[r2SCAN] non-crystalline Co0.6Zr0.12Mo0.08Si0.2 (remark: a learned potential made the glass): harmonic cV at 100 K = 0.220 J/g·K, harmonic cV at 150 K = 0.298 J/g·K, harmonic cV at 200 K = 0.341 J/g·K, harmonic cV at 250 K = 0.365 J/g·K, harmonic cV at 300 K = 0.380 J/g·K, harmonic cV at 400 K = 0.396 J/g·K
[r2SCAN+rVV10] Ta0.75Ti0.14Hf0.11O2.375 glass (remark: a learned potential made the glass): harmonic cV at 100 K = 0.131 J/g·K, harmonic cV at 150 K = 0.195 J/g·K, harmonic cV at 200 K = 0.244 J/g·K, harmonic cV at 250 K = 0.282 J/g·K, harmonic cV at 300 K = 0.310 J/g·K, harmonic cV at 400 K = 0.348 J/g·K
[r2SCAN+rVV10] AlSiOxNy glass (Al:Si = 70:30, O:N = 61:39) (remark: a learned potential made the glass): harmonic cV at 500 K = 0.995 J/g·K, harmonic cV at 600 K = 1.06 J/g·K
[r2SCAN+rVV10] amorphous Si89B6Ca5 oxynitride with 68% N (remark: a learned potential made the glass): harmonic cV at 100 K = 0.192 J/g·K, harmonic cV at 150 K = 0.342 J/g·K, harmonic cV at 200 K = 0.479 J/g·K, harmonic cV at 250 K = 0.600 J/g·K, harmonic cV at 300 K = 0.702 J/g·K, harmonic cV at 400 K = 0.858 J/g·K
[r2SCAN+rVV10] Si0.92Mg0.08O1.92 glass (remark: a learned potential made the glass; the cells have voids): harmonic cV at 500 K = 0.976 J/g·K, harmonic cV at 600 K = 1.04 J/g·K
[r2SCAN+rVV10] Sn0.09Sb0.23Te0.68 glass (remark: a learned potential made the glass): harmonic cV at 100 K = 0.170 J/g·K, harmonic cV at 150 K = 0.185 J/g·K, harmonic cV at 200 K = 0.191 J/g·K, harmonic cV at 250 K = 0.193 J/g·K, harmonic cV at 300 K = 0.195 J/g·K, harmonic cV at 400 K = 0.197 J/g·K
[r2SCAN+rVV10] Al0.65Na0.35O1.15 glass (remark: a learned potential made the glass): harmonic cV at 500 K = 1.04 J/g·K, harmonic cV at 600 K = 1.09 J/g·K
[r2SCAN+rVV10] amorphous In67Ga14Zn11Al8 oxide (remark: a learned potential made the glass): harmonic cV at 100 K = 0.178 J/g·K, harmonic cV at 150 K = 0.258 J/g·K, harmonic cV at 200 K = 0.320 J/g·K, harmonic cV at 250 K = 0.365 J/g·K, harmonic cV at 300 K = 0.398 J/g·K, harmonic cV at 400 K = 0.439 J/g·K
[r2SCAN+rVV10] amorphous Hf54Si25Al21 oxynitride with 30% N (remark: a learned potential made the glass): harmonic cV at 100 K = 0.127 J/g·K, harmonic cV at 150 K = 0.196 J/g·K, harmonic cV at 200 K = 0.254 J/g·K, harmonic cV at 250 K = 0.300 J/g·K, harmonic cV at 300 K = 0.336 J/g·K, harmonic cV at 400 K = 0.386 J/g·K
[r2SCAN+rVV10] Ga0.4Sn0.4In0.2O1.7 glass (remark: a learned potential made the glass): harmonic cV at 500 K = 0.479 J/g·K, harmonic cV at 600 K = 0.495 J/g·K
[r2SCAN+rVV10] Ge0.38As0.19Se0.43 glass (remark: a learned potential made the glass): harmonic cV at 500 K = 0.323 J/g·K, harmonic cV at 600 K = 0.325 J/g·K
[r2SCAN+rVV10] B–C–N–H glass (49 at.% B, 24 at.% C, 10 at.% N and 17 at.% H, 2.634 g/cc) (remark: a learned potential made the glass; the glass is under strong stress): harmonic cV at 500 K = 1.58 J/g·K, harmonic cV at 600 K = 1.77 J/g·K
[r2SCAN+rVV10] Zn0.46In0.26Hf0.15Ga0.13O1.345 glass (remark: a learned potential made the glass): harmonic cV at 500 K = 0.453 J/g·K, harmonic cV at 600 K = 0.466 J/g·K
[r2SCAN+rVV10] amorphous In41Sn36Ga23 oxide (remark: a learned potential made the glass): harmonic cV at 100 K = 0.166 J/g·K, harmonic cV at 150 K = 0.245 J/g·K, harmonic cV at 200 K = 0.307 J/g·K, harmonic cV at 250 K = 0.352 J/g·K, harmonic cV at 300 K = 0.386 J/g·K, harmonic cV at 400 K = 0.428 J/g·K
[r2SCAN+rVV10] Si0.59Ba0.28Mg0.13O1.59 glass (remark: a learned potential made the glass): harmonic cV at 100 K = 0.226 J/g·K, harmonic cV at 150 K = 0.323 J/g·K, harmonic cV at 200 K = 0.401 J/g·K, harmonic cV at 250 K = 0.464 J/g·K, harmonic cV at 300 K = 0.515 J/g·K, harmonic cV at 400 K = 0.590 J/g·K
[r2SCAN+rVV10] Sb0.33Te0.31Se0.36 glass (remark: a learned potential made the glass): harmonic cV at 500 K = 0.228 J/g·K, harmonic cV at 600 K = 0.229 J/g·K